- amorphous Si₂₁.₄Mg₁₂.₂Y₄.₆O₆₁.₈: r2SCAN+rVV10 (remark: a learned potential made the glass) mean Born effective charge (BEC) on magnesium atoms 2.04 e, mean Born effective charge (BEC) on oxygen atoms -1.74 e, mean Born effective charge (BEC) on silicon atoms 3.11 e, mean Born effective charge (BEC) on yttrium atoms 3.55 e